Calculations on the W_Al-O_i pair in Al (Fm$\bar{3}$m, No. 225) (108-site supercell, 3.44 Å apart, sharing 2 host neighbours, O beside 4 Al) with r2SCAN yield a minimum O-Al distance of 1.83 Å.
With r2SCAN, we obtain for interstitial oxygen in the Σ9 (221)[1$\bar{1}$0] symmetrical tilt boundary of CsCl-structured NiAl (4.06 solute atoms per nm²) (remark: a lower structure may exist) a shortest O–Al interatomic distance of 1.81 Å, a shortest O–Ni interatomic distance of 2.04 Å, a QTAIM (Bader) atomic charge of the O solute of -1.79 e and a dilation normal to the GB plane relative to the clean GB of 0.14 Å.
Calculations on interstitial O in Ru2Al3 (I4/mmm) (most stable site, O next to 3 Al and 1 Ru) with r2SCAN yield a minimum O-Al distance of 1.74 Å, a minimum O-Ru distance of 2.04 Å and a distance from O to the nearest ideal Al lattice site of 1.41 Å.
Calculations on O (interstitial) at a grain boundary in RuAl (CsCl prototype, symmetric tilt, Σ5 (310)[001]) (1.18 solute atoms per nm²) with r2SCAN yield a shortest O–Al interatomic distance of 1.78 Å, a shortest O–Ru interatomic distance of 2.24 Å, a QTAIM (Bader) atomic charge of the O solute of -1.70 e and a dilation normal to the GB plane relative to the clean GB of 0.08 Å.